First-principles data

We ran r2SCAN+rVV10 on monoclinic FeNb₂S₆ (space group C2/m) and found that its total magnetic moment per atom is 0.3 μB per atom. When the (100) surface of MnAg3Se4 (space group I-42m) (14.6 Å film) is calculated with r2SCAN+rVV10, the total magnetic moment per atom is 0.3 μB per atom. When Co3Ni3GeSi5 (space group Pmm2) is calculated with r²SCAN, the total magnetic moment per atom is 0.1 μB per atom. When tetragonal Sc₅Co₄Sn (space group P4/mmm) is calculated with HSE12s (remark: doubtful), the total magnetic moment per atom is 0.2 μB per atom. When the tetragonal ScCoNiGe₂ (100) surface (space group I4̄m2) (3.8 Å slab) is calculated with HSEsol (remark: doubtful), the total magnetic moment per atom is 0.4 μB per atom. When tetragonal W₄Mn (space group I4/m) is calculated with PBEsol, the total magnetic moment per atom is 0.2 μB per atom. When the monoclinic FrVTe₂ (001) surface (space group C2/c) (8.5 Å slab) is calculated with HISS, the total magnetic moment per atom is 0.5 μB per atom. We ran HSE06 on the (11-20) surface of CoPdNi4 (space group P3m1) (6.3 Å film) (remark: doubtful: the run may have ended in a false, metastable or unconverged electronic or spin state) and found that its total magnetic moment per atom is 1.0 μB per atom. We ran r²SCAN on the (001) facet of cubic CeSb (cerium antimonide) (space group Fm3̄m) (15.7 Å slab) (remark: doubtful) and found that its total magnetic moment per atom is 0.5 μB per atom. When a slab cut parallel to the (0001) plane of Fe₂Co₃ (thickness ≈ 10 Å, indexed as {111} in the underlying cubic cell, Ni substituted for the outermost Fe) is calculated with LDA, the total magnetic moment per atom is 1.2 μB per atom. We ran HSE06 on tetragonal NiO (nickel oxide) (space group I4/mmm) and found that its total magnetic moment per atom is 1.0 μB per atom. We ran optB88-vdW on FeNiGe4 (space group Cmmm) and found that its total magnetic moment per atom is 0.1 μB per atom. When the trigonal MnNi₃Ga₂ (101̄0) surface (space group P3̄m1) (14.0 Å slab) is calculated with r²SCAN, the total magnetic moment per atom is 0.8 μB per atom. We ran rVV10 on CuAsF5 (space group C2/c) (remark: not the ground state) and found that its total magnetic moment per atom is 0.1 μB per atom. We ran r²SCAN on FeNiCu2 (space group P4mm) and found that its total magnetic moment per atom is 0.9 μB per atom. We ran PBEsol on the tetragonal Ba₂Mn₃As₂O₂ (100) surface (space group I4/mmm) (3.9 Å slab) (remark: not the ground state) and found that its total magnetic moment per atom is 1.2 μB per atom.